Within transition-state theory on RPBE//r2SCAN+rVV10, the etch step (*Si)3SiCl + HCl(g) → (*Si)2SiCl2 + *SiH (HCl breaking the Si-Si back bond) on Si(111), with one Cl on each top Si atom (1.15 nm² cell) (remark: r2SCAN+rVV10 missed its lab check on barriers; other bonds change too) is found to have a log10(rate/s⁻¹) per free site, from the gas at 1 Torr and 25 °C of -58.1, a log10(rate/s⁻¹) per free site, from the gas at 1 Torr and 250 °C of -32.2 and a log10(rate/s⁻¹) per free site, from the gas at 1 Torr and 600 °C of -18.3.